Computed values

Ca2Pd5Zn4 in Fmmm | r²SCAN | C_abs/V of a small sphere in water (400–700 nm): 23 μm²/μm³ | C_abs/V of a small sphere in water (700–1350 nm): 4.9 μm²/μm³
LaAu4In3 in R-3m | r²SCAN | C_abs/V of a small sphere in water (400–700 nm): 12 μm²/μm³ | C_abs/V of a small sphere in water (700–1350 nm): 3.5 μm²/μm³
Y3Ga2Al7 in Cmmm | r²SCAN | C_abs/V of a small sphere in water (400–700 nm): 11 μm²/μm³ | C_abs/V of a small sphere in water (700–1350 nm): 4.1 μm²/μm³
La4Sb2PSe in P2/m | r2SCAN+rVV10 | C_abs/V of a small sphere in water (400–700 nm): 11 μm²/μm³ | C_abs/V of a small sphere in water (700–1350 nm): 4.1 μm²/μm³
ScZr4Rh in C2/m | r²SCAN | C_abs/V of a small sphere in water (400–700 nm): 14 μm²/μm³ | C_abs/V of a small sphere in water (700–1350 nm): 4.1 μm²/μm³
Sr3Ga2SnSi in Imm2 | r²SCAN | C_abs/V of a small sphere in water (400–700 nm): 12 μm²/μm³ | C_abs/V of a small sphere in water (700–1350 nm): 4.5 μm²/μm³
AgCo4Se8 in F-43m | r²SCAN | C_abs/V of a small sphere in water (400–700 nm): 19 μm²/μm³ | C_abs/V of a small sphere in water (700–1350 nm): 8.7 μm²/μm³
ZnSn3Sb4 in R3m | r2SCAN+rVV10 | C_abs/V of a small sphere in water (400–700 nm): 8.1 μm²/μm³ | C_abs/V of a small sphere in water (700–1350 nm): 3.4 μm²/μm³
Ag4InGa in Cmcm | r²SCAN | C_abs/V of a small sphere in water (400–700 nm): 10 μm²/μm³ | C_abs/V of a small sphere in water (700–1350 nm): 2.8 μm²/μm³
LaYGa6 in P4/mmm | r²SCAN | C_abs/V of a small sphere in water (400–700 nm): 10 μm²/μm³ | C_abs/V of a small sphere in water (700–1350 nm): 3.4 μm²/μm³
Sc3Ni2Ge3 in Cmcm | r²SCAN | C_abs/V of a small sphere in water (400–700 nm): 14 μm²/μm³ | C_abs/V of a small sphere in water (700–1350 nm): 5.9 μm²/μm³
Ra2PtScO6 in Fm-3m | r²SCAN | C_abs/V of a small sphere in water (400–700 nm): 2.7 μm²/μm³ | C_abs/V of a small sphere in water (700–1350 nm): 5.9 μm²/μm³
LaAu6Al4 in P-6m2 | r²SCAN | C_abs/V of a small sphere in water (400–700 nm): 17 μm²/μm³ | C_abs/V of a small sphere in water (700–1350 nm): 4.2 μm²/μm³
NbW2 in P-3m1 | r²SCAN | C_abs/V of a small sphere in water (400–700 nm): 12 μm²/μm³ | C_abs/V of a small sphere in water (700–1350 nm): 4.2 μm²/μm³
Ca4Cu3Al in Pmm2 | r²SCAN | C_abs/V of a small sphere in water (400–700 nm): 41 μm²/μm³ | C_abs/V of a small sphere in water (700–1350 nm): 5.4 μm²/μm³
LaMg9Ag2 in I41/amd | r²SCAN | C_abs/V of a small sphere in water (400–700 nm): 15 μm²/μm³ | C_abs/V of a small sphere in water (700–1350 nm): 3.1 μm²/μm³
Sr2Zn2Sn3 in Cmcm | r²SCAN | C_abs/V of a small sphere in water (400–700 nm): 15 μm²/μm³ | C_abs/V of a small sphere in water (700–1350 nm): 4.7 μm²/μm³
MnCoZn in I4mm | r²SCAN | C_abs/V of a small sphere in water (400–700 nm): 13 μm²/μm³ | C_abs/V of a small sphere in water (700–1350 nm): 8.6 μm²/μm³
Nb2Pd9Cu in P4/mmm | r²SCAN | C_abs/V of a small sphere in water (400–700 nm): 8.7 μm²/μm³ | C_abs/V of a small sphere in water (700–1350 nm): 2.3 μm²/μm³
LaAu2InSn in P4/nmm | r²SCAN | C_abs/V of a small sphere in water (400–700 nm): 17 μm²/μm³ | C_abs/V of a small sphere in water (700–1350 nm): 6.9 μm²/μm³
Sr2In2Bi2P in C2/m | r2SCAN+rVV10 | C_abs/V of a small sphere in water (400–700 nm): 19 μm²/μm³ | C_abs/V of a small sphere in water (700–1350 nm): 4.8 μm²/μm³
V8Mo4Cr in C2/m | r²SCAN | C_abs/V of a small sphere in water (400–700 nm): 10 μm²/μm³ | C_abs/V of a small sphere in water (700–1350 nm): 3.9 μm²/μm³
CaSc2Pd2 in P4/mbm | r²SCAN | C_abs/V of a small sphere in water (400–700 nm): 26 μm²/μm³ | C_abs/V of a small sphere in water (700–1350 nm): 7.4 μm²/μm³
Ti8Cu3Ag in P4/mmm | r²SCAN | C_abs/V of a small sphere in water (400–700 nm): 15 μm²/μm³ | C_abs/V of a small sphere in water (700–1350 nm): 3.9 μm²/μm³